adsorbate-free Mo (110) facet, surface Mo atom (bonded to 2 H and 10 Mo; level with the adsorbate-free surface's top heavy atom; one of 2 alike) beside reacted H2 (split into 2 × H (on Mo)), coverage 0.89 per nm² | r2SCAN on r2SCAN+rVV10 geometries (remark: other products may be lower) | Bader charge on Mo in the ground state 0.23 e | Bader charge on Mo in the core-hole state, including the charge of the hole -0.21 e